Calculated properties

Crystal; Case; Theory; Remark; Result
volume diffusion of rhodium in its own lattice; -; RPBE; the same calculation in r2SCAN missed its lab check; "energy required to form a Rh vacancy 1.69 eV; formation energy of the Rh self-interstitial atom (SIA) 6.00 eV"
Rh self-diffusion along the coincidence interface of Rh(111) with O-terminated α-quartz SiO2(0001); matched at 13:4 surface cells, rotated by 13.9°, SiO2 strained by -1.5% and -1.5%; RPBE; "the same calculation in r2SCAN missed its lab check; an idealized interface"; energy required to form a Rh vacancy 0.14 eV
Rh self-diffusion along the coherent interface of Rh(111) with Ru(0001); matched at 1:1 surface cells, rotated by 0°, Ru strained by -0.6% and -0.6%; RPBE; "the same calculation in r2SCAN missed its lab check; an idealized interface"; "energy required to form a Rh vacancy 1.68 eV; formation energy of the Rh self-interstitial atom (SIA) 5.83 eV"
Rh self-diffusion along the coincidence interface of Rh(111) with Ta-terminated WC-type TaN(0001); 16:13 supercell match, relative rotation 13.9°, with the strain (1.5% and 1.5%) applied to TaN; r2SCAN; "this method missed its lab check; an idealized interface"; "energy required to form a Rh vacancy 1.31 eV; formation energy of the Rh self-interstitial atom (SIA) 4.89 eV"
Rh self-diffusion along the coincidence interface of Rh(111) with N-terminated TiN(111); 16:13 supercell match, relative rotation 13.9°, with the strain (-0.4% and -0.4%) applied to TiN; RPBE; "the same calculation in r2SCAN missed its lab check; an idealized interface"; "energy required to form a Rh vacancy 0.29 eV; formation energy of the Rh self-interstitial atom (SIA) 3.58 eV"